tetragonal TlHCl₂ (I4/mcm, No. 140)
functional: r2SCAN+SOC
valence spin splitting: 0.00 meV
valence spin splitting coefficient α: 0.00 eV Å
conduction spin splitting: 0.00 meV
conduction spin splitting coefficient α: 0.00 eV Å